First-principles data

At the DFT (PBEsol) level, the band of the O-H stretch of hydrogen-bonded OH bonded to Si (2 modes per cell) at the reacting site before the step Hf-O-H* + TiCl4 → Hf-O-TiCl3* + HCl (earlier: HfCl4 binds at O-H and loses Cl as HCl, then H2O replaces the grafted group's Cl with OH, releasing HCl (three times)) on α-cristobalite SiO2(101) with 4.9 single silanols per nm² (1.6 nm² cell) (remark: not checked against measurements; rough, from few k-points) shows an in-plane IR intensity per cell (x + y) of 3500 km/mol. According to r2SCAN ΔSCF on r2SCAN+rVV10 geometries, a surface O atom (bonded to 2 Hf, and to Zn of the adsorbate; 1.0 Å below the adsorbate-free surface's top heavy atom) beside the adsorbed product of the step O-H* + ZnEt2 → O-ZnEt* + C2H6 on a-HfO2 with OH coverage of 6.7 nm⁻² (θ = 0.84 nm⁻²) (remark: its lab check passed, but had no case like this; one small patch, and a learned potential made the glass; the product may have lower forms) has an O 1s core-level binding energy (CLBE, from the surface's pre-adsorption vacuum level, aligned to one measured peak) of 534.55 eV, a binding energy offset of the oxygen 1s photoemission peak from the substrate's own peak of 0.20 eV, an initial-state contribution to the O 1s core-level shift relative to the substrate peak of -0.01 eV and a relaxation contribution to the O 1s chemical shift with respect to the substrate peak of 0.21 eV. According to HSE06 hybrid DFT, Ir substituting for Zr (IrZr) in m-zirconia (net magnetization 2 μB (q = +1), 1 μB (q = 0)) (remark: the spin is unsure; such values missed their lab check) has a FWHM at 0 K of the luminescence from electron capture by a centre of charge +1 of 0.52 eV. According to DD-PBE0 on HSE06 geometries, vanadium substituting for Si paired with a Si vacancy in 4H-silicon carbide (4H polytype, charge -2, spin 1/2, on the hexagonal site of Si and the quasi-cubic site of Si, about C1 symmetry, nucleus: Si with 4 C at 1.82 to 1.91 Å, 1.82 Å from the atom with the most spin) (remark: the ground state is unsure) has a N↑ − N↓ in the atom's Voronoi cell of 0.007 electrons.